Tl₂RuF₆ [C2/m, no. 12] | r2SCAN | hole effective mass at 9° from the normal to the bc plane 15 m₀ | hole effective mass along the b axis 35 m₀ | hole effective mass at 9 degrees from the crystallographic c direction 45 m₀
BaCu(SeO₄)₂ [P-1, no. 2] | r2SCAN | hole effective mass mh* at 17° from [010] 15 m₀ | mh at 17° to [100] 27 m₀
CoHfF₆ [R-3m, no. 166] | r2SCAN+U | basal-plane hole effective mass 33 m₀ | c-axis hole effective mass 33 m₀
Li₂PbCeBr₈ [P-1, no. 2] | r2SCAN+rVV10 | c-axis hole effective mass 1.4 m₀ | mh at 14° to [100] 2.9 m₀ | mh* (14° from b*) 8.4 m₀
CdGeO3 [C2/c] | r2SCAN | effective mass of holes along c* 2.1 m₀ | hole effective mass along the b axis 3.2 m₀ | hole eff. mass (a direction) 5.0 m₀
CaYV₂O₆ [Pc, no. 7] | r2SCAN+U | hole effective mass along the b axis 2.9 m₀ | hole eff. mass (a direction) 7.3 m₀
Na₃AcNp₂Te₆ [C2/m, no. 12] | r2SCAN+rVV10 | mh at 20° to [100] 0.45 m₀ | valence-band hole effective mass at an angle of 20° to the reciprocal axis c* 1.3 m₀ | hole effective mass along the b axis 1.6 m₀
RbNdSiSe4 [P21/m] | r2SCAN+rVV10 | hole effective mass along the b axis 0.30 m₀ | mh at 7° to [100] 3.7 m₀ | valence-band hole effective mass at an angle of 7° to the reciprocal axis c* 6.4 m₀